crystal  case  theory  remark  isotropic HFCC for ¹³C [MHz]  anisotropic ¹³C HFC A$_{aniso}$ (A∥ = A$_{iso}$ + 2A_aniso) [MHz]
3C-SiC  hydrogen at an interstitial site (H$_{\mathrm{i}}$), 3C polytype, charge 0, spin 1/2, about Cs symmetry, nucleus: C with 1 H at 1.08 Å and 3 Si at 1.87 Å, 2.74 Å from the atom with the most spin  r2SCAN on HSE06 geometries  this charge is never the stable one; the cell is far too small for this state; in a test radical the isotropic part was over 25% off the all-electron value  41.6  1.39